{"compound": "TaMn₂Ni₉", "space_group": "P4/mmm", "method": "r2SCAN with spin–orbit coupling", "spin magnetisation [T]": 0.95}
{"compound": "C₁₁H₁₃NO₄", "space_group": "P1̄", "method": "r2SCAN+rVV10", "field gradient Vzz (N) [×10²¹ V/m²]": -5.62, "field gradient's asymmetry (N)": 0.80, "quadrupole coupling size (N) [MHz]": 2.78, "highest NQR line (N) [MHz]": 2.64}
{"compound": "Cs₃Ba₂UTe₆", "space_group": "C2/m", "method": "r2SCAN+rVV10", "distance to the next valence band of its spin [eV]": 0.00}
{"compound": "C₁₄H₃₀CuN₈O₂S₂", "space_group": "P1̄", "method": "r2SCAN+rVV10", "electrons per atom (filled shells, Cu 3d)": 9.4, "band centre from the valence band top (filled shells, Cu 3d) [eV]": -2.71, "electrons per atom (filled shells, C 2p)": 2.7, "band centre from the valence band top (filled shells, C 2p) [eV]": -6.14, "electrons per atom (filled shells, O 2p)": 4.6, "band centre from the valence band top (filled shells, O 2p) [eV]": -4.38}
{"compound": "Sc₃Sn₂", "space_group": "P4/mbm", "method": "r2SCAN", "volume [Å³/atom]": 23.8}
{"compound": "Hf2V4Si3C3", "space_group": "C2/c", "method": "r2SCAN", "field gradient Vzz (Hf) [×10²¹ V/m²]": -5.85, "field gradient's asymmetry (Hf)": 0.61, "quadrupole coupling size (Hf) [MHz]": 477, "highest NQR line (Hf) [MHz]": 98.1}
{"compound": "Na₂(SH)(SeH)", "space_group": "Pmc2₁", "method": "r2SCAN", "hole mass (along c) [m_e]": 0.60, "hole mass (along b) [m_e]": 4.9}
{"compound": "C₃H₇N₂O₄PS", "space_group": "P2₁/c", "method": "r2SCAN+rVV10", "formation energy [eV/atom]": -0.78}
{"compound": "ZrSnO4", "space_group": "Cmmm", "method": "GW (G0W0@r2SCAN)", "theoretical least direct gap [eV]": 4.36, "quasiparticle weight at valence top": 0.77, "quasiparticle weight at conduction bottom": 0.83, "theoretical band gap with spin-orbit coupling [eV]": 4.37, "theoretical least direct gap with spin-orbit coupling [eV]": 4.37}
{"compound": "Y₂Co₃P₄", "space_group": "P4̄m2", "method": "r2SCAN", "colour CIELAB (L*)": 72, "colour CIELAB (a*)": 2, "colour CIELAB (b*)": 1, "colour CIELAB (C*)": 3}
{"compound": "Ba₂AlSbAs", "space_group": "P2₁/m", "method": "r2SCAN+rVV10", "interband ε2 (3 eV)": 9.5, "interband ε2 (5 eV)": 7.7}
{"compound": "Y₂WO₄(TeO₃)₂", "space_group": "C2/c", "method": "r2SCAN shifted to the HSE06 gap", "refractive index at 589 nm (along b)": 2.14, "refractive index at 589 nm (at 3° from a)": 2.16, "refractive index at 589 nm (nearly perpendicular to the ab plane)": 2.22}